DFT results

[transition-state theory on r²SCAN+rVV10] clean ruthenium (0001) surface, reaction SiH(NMe2)3 → Si(NMe2)3* + H* (SiH(NMe2)3 = tris(dimethylamino)silane) at a full inhibitor layer of (dimethylamino)trimethylsilane (bound by SiMe3(NMe2) → SiC5H14N* + ½ H2; 1.9 per nm²), less one molecule per cell,, 10 Pa gas pressure, 1.57 nm² cell (remark: not checked against measurements; with estimated vibrations): log10 of the reaction probability per collision (250 °C) = 0.0